DFT results

r2SCAN meta-GGA predicts that potassium fluoroboratoberyllate (KBe2(BO3)F2) in #167 (T/K = 300) has a median τ_ph (heat carriers, lowest-κ direction) of 2.3 ps.
r2SCAN+U+rVV10 predicts that CoS2O8 in #12 (T/K = 300) has a median heat-carrier lifetime in the most thermally conductive direction of 3.2 ps.
r2SCAN meta-GGA gives sodium yttrium double sulfate (NaY(SO4)2) in #11 (T/K = 300) a median τ_ph (heat carriers, lowest-κ direction) of 9.0 ps.
r2SCAN+rVV10 gives Cu(HSeO3)2 in P21/c (at 300 K) a median τ_ph (heat carriers, lowest-κ direction) of 12 ps.
r2SCAN meta-GGA gives RbLi2Ga2B3O9 in #13 (T/K = 300) a median τ_ph (heat carriers, lowest-κ direction) of 9.5 ps.